At the HISS level, N-on-O substitutional defect near the amorphous HfO2/amorphous InGa3Zn2O8 heterointerface (1.5 Å into the amorphous InGa3Zn2O8 from interface 1, at a site bonded to 2 Ga + 1 Hf) (remark: one site in one model; the glass itself may hold the carrier; a nearby site is lower; a lower state of another sort isn't counted; includes a wider rearrangement of the stack; not converged with the cell's size; an unsure charge correction; its depth differs with its charge; the same calculation in HSE06 missed its lab check) shows a transition level above valence band of amorphous InGa3Zn2O8 (+4/+3) of 2.99 eV.
At the r²SCAN level, N-on-O substitutional defect near the amorphous Al2O3/amorphous InGa3Zn2O8 heterointerface (0.2 Å into the amorphous InGa3Zn2O8 from interface 1) (remark: one site in one model; the glass itself may hold the carrier; a nearby site is lower; a lower state of another sort isn't counted; includes a wider rearrangement of the stack; the same calculation in HSE06 missed its lab check) shows a transition level above valence band of amorphous InGa3Zn2O8 (+3/+2) of 0.98 eV.